| crystal | space group | system | method | remark | hole eff. mass (directional harmonic avg.) [m_e] |
|---|---|---|---|---|---|
| ZnGaAlS4 | I-4 | (001) in-plane biaxial strain of -1.2% | PBEsol+D3(BJ) | doubtful | 0.516 |
| ordered Al1.5Ga0.5Se3 | Cm | - | MGGAC | - | 0.673 |
| Na2AlGaSSe3 | P1 | - | AM05 | - | 0.613 |
| AlN | F-43m | under 12 GPa pressure | DFT-PBEsol | doubtful | 0.681 |
| NiAs-type BaO | P63/mmc | -3% biaxial strain in the (10-10) plane, other dimensions held | DFT-PBEsol | doubtful: two programs disagree under PBEsol | 0.851 |
| 9R-BaGeO3 | - | - | TASK | - | 1.970 |
| Li2MgSiS4 | I-4 | (001) in-plane biaxial strain of +1% | DFT-PBEsol | doubtful | 1.255 |
| SrCuTeF | P4/nmm | - | DFT-PBEsol | doubtful | 0.450 |